Computed values

An In atom (with a share of the trapped electrons; neighbours O at 2.05, 2.20 and 2.29 Å; H at 1.79 Å; nearest metal In at 2.85 Å; 1.79 Å from the defect) at an O vacancy holding one H (charge -1; as H on metal; the missing O was bonded to 3 In; nearest metals In at 1.9 Å, In at 1.9 Å, In at 2.0 Å, Zn at 2.9 Å and Ga at 3.5 Å) in InGaZnO$_{4}$ quenched into the amorphous state at 3 K ps⁻¹ was studied in r²SCAN (remark: a learned potential made the glass; metals trap two of the electrons, and in HSE06 such forms are almost never as stable as charge +1; includes a lasting rearrangement of the glass), where its gain of s electrons in the atom's sphere (relative to the same atom without the defect) equals 0.10.
Within r²SCAN, an In atom (with a share of the trapped electrons; neighbours O at 2.13, 2.28, 2.32 and 2.37 Å; nearest metal Ga at 2.81 Å; 1.89 Å from the defect) at an O vacancy (charge 0; the missing O was bonded to 2 In and 1 Ga; nearest metals Ga at 1.6 Å, In at 1.9 Å, In at 2.6 Å, Zn at 2.7 Å and Zn at 2.9 Å) in In-Ga-Zn oxide (amorphous, 2:1:1 metal atomic ratio) (remark: a learned potential made the glass) is found to have a gain of s electrons in the atom's sphere (relative to the same atom without the defect) of 0.13.